Simulation summary

formula, symmetry, method, mean distance from the Y site to its 16 nearest neighbours [Å]
monoclinic Pt5Y, Cm, DFT (PBEsol), 3.110